When NaAu(SO4)2 (P21/c) is calculated with r2SCAN, the net spin moment is 0.00 μB/atom. When cubic TlF (P-43m, #215) is calculated with r²SCAN+rVV10, the net spin moment is 0.00 μB/atom. We ran r2SCAN on CsLaO2 (R-3m) and found that its net spin moment is 0.00 μB/atom. We ran r2SCAN on LiCaGe (Pnma) and found that its net spin moment is 0.00 μB/atom. We ran r2SCAN on monoclinic SrCa2C3S (P2_1, #4) and found that its net spin moment is 0.00 μB/atom. We ran r2SCAN on hexagonal HgZn3 (P6_3/mmc, #194) and found that its net spin moment is 0.00 μB/atom. When orthorhombic LiAgS (Cmcm, #63) is calculated with vdW-DF-cx, the net spin moment is 0.00 μB/atom. When hexagonal V3MoP4 (P6_3/mmc, #194) is calculated with r2SCAN, the net spin moment is 0.00 μB/atom. We ran r2SCAN on TiTeSe (F-43m) and found that its net spin moment is 0.00 μB/atom. When SrTa2O6 (Pnma) is calculated with r2SCAN, the net spin moment is 0.00 μB/atom. We ran r2SCAN on monoclinic NiGeS (P2_1/c, #14) and found that its net spin moment is 0.00 μB/atom. When hexagonal TaSeS (P6_3/mmc, #194) is calculated with r2SCAN, the net spin moment is 0.00 μB/atom. We ran r2SCAN on tetragonal Ca2GeN2 (P4_2/mbc, #135) and found that its net spin moment is 0.00 μB/atom. We ran r²SCAN+rVV10 on trigonal HfZrSbI2 (P3m1, #156) and found that its net spin moment is 0.00 μB/atom. When rhombohedral Pb2ZnTeO6 (R3m, #160) is calculated with r2SCAN, the net spin moment is 0.00 μB/atom. When tetragonal Tl9Te7 (I4/m, #87) is calculated with r²SCAN+rVV10, the net spin moment is 0.00 μB/atom.